{"formula": "MnNiPd2", "sg": "P4/mmm", "xc": "r2SCAN", "magnitude of the Ni quadrupole coupling constant [MHz]": 8.38, "max. NQR freq. (Ni) [MHz]": 4.19, "V_zz at the Pd nucleus [×10²¹ V/m²]": 2.28, "EFG asymmetry parameter η at the Pd site": 0.56, "magnitude of the Pd quadrupole coupling constant [MHz]": 36.5, "max. NQR freq. (Pd) [MHz]": 10.4}
{"formula": "V2CuO6", "sg": "No. 15", "xc": "r²SCAN+U", "magnitude of the V quadrupole coupling constant [MHz]": 3.63, "max. NQR freq. (V) [MHz]": 0.695}
{"formula": "AgVLa2N", "sg": "No. 123", "xc": "r2SCAN", "magnitude of the N quadrupole coupling constant [MHz]": 1.87, "max. NQR freq. (N) [MHz]": 1.40}
{"formula": "Pd9TiLa2", "sg": "No. 123", "xc": "r2SCAN", "magnitude of the Ti quadrupole coupling constant [MHz]": 5.53, "max. NQR freq. (Ti) [MHz]": 1.19}
{"formula": "RbCmS2", "sg": "No. 194", "xc": "r²SCAN+rVV10", "magnitude of the S quadrupole coupling constant [MHz]": 0.131, "max. NQR freq. (S) [MHz]": 0.067}
{"formula": "TiGaBa2S5", "sg": "No. 36", "xc": "r²SCAN+rVV10", "magnitude of the Ti quadrupole coupling constant [MHz]": 34.7, "max. NQR freq. (Ti) [MHz]": 7.39}
{"formula": "CuPd9Sc2", "sg": "No. 123", "xc": "r2SCAN", "magnitude of the Cu quadrupole coupling constant [MHz]": 2.45, "max. NQR freq. (Cu) [MHz]": 1.23}
{"formula": "IrNiCl6", "sg": "No. 163", "xc": "r²SCAN+U+rVV10", "magnitude of the Cl quadrupole coupling constant [MHz]": 34.2, "max. NQR freq. (Cl) [MHz]": 18.8}